Computed values

[r²SCAN with semicore states] amorphous In-Ga oxide (In:Ga = 2:1), O atom (bonded to 3 In and 1 Ga at 2.05 to 2.25 Å), defect-free, quenched sample 8 (remark: such values missed their lab check; a learned potential made the glass): quadrupole coupling C_Q of ¹⁷O = -3.20 MHz